According to r²SCAN, ScTiRu2 (space group #225) has a total magnetic moment per atom of 0.00 μB per atom.
According to r²SCAN, Sc2ZrCl4 (space group #8) has a total magnetic moment per atom of 0.00 μB per atom.
At the GGA-PBEsol level, YFeNi4 (space group #65) shows a total magnetic moment per atom of 0.65 μB per atom. As measured, YFeNi4 (P6/mmm) has a saturation moment per atom of 0.597 μB.
According to r²SCAN+U, MgV2O3 (space group #71) has a total magnetic moment per atom of 0.00 μB per atom.